Stillinger-Weber (force field) gives Zn₂SSe in P3m1, no. 156 ((0001) biaxial strain, ε = -1.2%) a ΔE vs. the undeformed cell of 2.647 meV atom⁻¹ and a mean in-plane stress (negative in compression) of -1.697 GPa.